## a-InGaZnO (In:Ga:Zn = 1:3:6), O atom (neighbours Ga at 1.88 Å (which has 5 O), Zn at 1.88 Å (4 O), Zn at 1.92 Å (4 O); 3.15 Å from the defect) at interstitial H (charge -1; as H on metal; nearest metals Zn at 1.6 Å, Zn at 1.9 Å, Zn at 2.7 Å, Ga at 2.9 Å and Zn at 3.3 Å)
DFT (r2SCAN) results
remark: not checked against measurements; a learned potential made the glass; usually not the lowest form at this charge; includes a lasting rearrangement of the glass; without the cell's charged background, about 0.2 eV higher per unit of positive charge; with the core hole its sign may differ
initial-state contribution to the O 1s binding energy shift from the average over O atoms in the defect-free film: -0.44 eV
initial-state O 1s core-level binding energy shift relative to the same atom in the defect-free structure: -0.73 eV

## amorphous In-Zn-O with In:Zn = 1:1, O atom (of a hydroxyl; neighbours In at 2.19 Å (which has 6 O), In at 2.22 Å (6 O); H at 0.974 Å; 0.97 Å from the defect) at interstitial H (charge -1; as a hydroxyl; nearest metals Zn at 2.6 Å, Zn at 2.6 Å, In at 2.7 Å, In at 2.7 Å and Zn at 3.0 Å)
DFT (r2SCAN) results
remark: not checked against measurements; a learned potential made the glass; it may ionize in a larger cell; metals trap two of the electrons, and in HSE06 such forms are almost never as stable as charge +1; includes a lasting rearrangement of the glass; without the cell's charged background, about 0.2 eV higher per unit of positive charge; with the core hole its sign may differ
initial-state contribution to the O 1s binding energy shift from the average over O atoms in the defect-free film: 0.19 eV
initial-state O 1s core-level binding energy shift relative to the same atom in the defect-free structure: 0.25 eV

## amorphous In-Zn oxide (In:Zn = 1:2), O atom (neighbours Zn at 1.83 Å (which has 3 O), Zn at 2.07 Å (4 O), Zn at 2.08 Å (4 O), Zn at 2.09 Å (4 O); 2.38 Å from the defect) at an O vacancy (charge +2; the missing O was bonded to 1 In and 3 Zn; nearest metals Zn at 2.1 Å, Zn at 2.3 Å, In at 2.6 Å, Zn at 2.9 Å and Zn at 2.9 Å)
DFT (r2SCAN) results
remark: not checked against measurements; a learned potential made the glass; without the cell's charged background, about 0.2 eV higher per unit of positive charge; with the core hole its sign may differ
initial-state contribution to the O 1s binding energy shift from the average over O atoms in the defect-free film: 0.59 eV
initial-state O 1s core-level binding energy shift relative to the same atom in the defect-free structure: 0.38 eV

## amorphous In-Zn oxide (In:Zn = 2:1), O atom (bonded to 2 In and 1 Zn; 1.77 Å from the defect) at interstitial H (charge -1; as a hydroxyl; nearest metals In at 2.6 Å, In at 2.8 Å, In at 2.8 Å, In at 2.8 Å and In at 3.2 Å)
DFT (r2SCAN) results
remark: not checked against measurements; a learned potential made the glass; it may ionize in a larger cell; metals trap two of the electrons, and in HSE06 such forms are almost never as stable as charge +1; includes a lasting rearrangement of the glass; without the cell's charged background, about 0.2 eV higher per unit of positive charge; with the core hole its sign may differ
initial-state contribution to the O 1s binding energy shift from the average over O atoms in the defect-free film: 0.19 eV
initial-state O 1s core-level binding energy shift relative to the same atom in the defect-free structure: 0.07 eV

## a-InGaZnO (In:Ga:Zn = 4:1:1), O atom (bonded to 2 In and 2 Ga; 2.88 Å from the defect) at an O vacancy (charge +2; the missing O was bonded to 2 In and 1 Ga; nearest metals In at 2.5 Å, Ga at 2.6 Å, In at 2.6 Å, In at 3.2 Å and In at 3.5 Å)
DFT (r2SCAN) results
remark: not checked against measurements; a learned potential made the glass; without the cell's charged background, about 0.2 eV higher per unit of positive charge; with the core hole its sign may differ
initial-state contribution to the O 1s binding energy shift from the average over O atoms in the defect-free film: 0.53 eV
initial-state O 1s core-level binding energy shift relative to the same atom in the defect-free structure: 0.12 eV

## a-InGaZnO (In:Ga:Zn = 3:1:1), O atom (bonded to 2 In and 1 Ga; to 3 In and 1 Ga without the defect; 3.06 Å from the defect) at an O vacancy (charge 0; the missing O was bonded to 1 In and 2 Ga; nearest metals In at 1.4 Å, Ga at 1.8 Å, Ga at 2.3 Å, In at 3.5 Å and In at 3.5 Å)
DFT (r2SCAN) results
remark: not checked against measurements; a learned potential made the glass; it may ionize in a larger cell; with the core hole its sign may differ
initial-state contribution to the O 1s binding energy shift from the average over O atoms in the defect-free film: -0.24 eV
initial-state O 1s core-level binding energy shift relative to the same atom in the defect-free structure: 0.02 eV

## a-InGaZnO (In:Ga:Zn = 1:4:1), O atom (bonded to 2 Ga and 1 Zn; 2.96 Å from the defect) at interstitial H (charge -1; as a hydroxyl; nearest metals Zn at 2.7 Å, In at 2.7 Å, In at 3.1 Å, Zn at 3.2 Å and Ga at 3.3 Å)
DFT (r2SCAN) results
remark: not checked against measurements; a learned potential made the glass; metals trap two of the electrons, and in HSE06 such forms are almost never as stable as charge +1; without the cell's charged background, about 0.2 eV higher per unit of positive charge; with the core hole its sign may differ
initial-state contribution to the O 1s binding energy shift from the average over O atoms in the defect-free film: 0.26 eV
initial-state O 1s core-level binding energy shift relative to the same atom in the defect-free structure: 0.03 eV

## amorphous Ga-Zn-O with Ga:Zn = 5:1, O atom (bonded to 2 Ga and 1 Zn; 3.74 Å from the defect) at an O vacancy holding one H (charge +1; as H on metal; the missing O was bonded to 3 Ga; nearest metals Ga at 1.9 Å, Ga at 2.0 Å, Ga at 2.1 Å, Ga at 3.0 Å and Ga at 3.5 Å)
DFT (r2SCAN) results
remark: not checked against measurements; a learned potential made the glass; without the cell's charged background, about 0.2 eV higher per unit of positive charge; with the core hole its sign may differ
initial-state contribution to the O 1s binding energy shift from the average over O atoms in the defect-free film: -0.35 eV
initial-state O 1s core-level binding energy shift relative to the same atom in the defect-free structure: -0.08 eV